M05-2X run on KLi₂PO₃S (space group Cm, No. 8) finished: calculated minimum direct band gap = 9.080 eV